DFT results

low-density a-InGaZnO4 (ρ = 4.75 g/cm³), O atom (neighbours Zn at 1.90 Å (which has 5 O), In at 2.01 Å (4 O), In at 2.03 Å (5 O)), defect-free, melt-quenched sample 2, broadened by 1 eV, energy scale aligned to the experimental peak of ZnO / r2SCAN with a full core hole (remark: not checked against measurements; a learned potential made the glass) / O K-edge XAS peak cross-section (1st of 3 peaks): 1.01 Mb / oxygen K-edge photoabsorption cross section at peak 2 of 3: 0.72 Mb / σ_peak (O K-edge XAS, peak 3 of 3): 0.73 Mb